DFT results

Within PW91, tungsten semicarbide in Pbcn, #60 (remark: doubtful: it includes the strain energy of another functional's geometry) is found to have an energy difference ΔE with respect to the P-31m phase of -14.99 meV per atom.